Simulation summary

At the SevenNet-0 (machine-learned potential) level, HfSiC2 (P3m1) (-2.4% uniaxial strain along [1-100]) shows an energy relative to the unstrained cell of 5.198 meV/atom and a uniaxial stress, positive in tension of -5.320 GPa.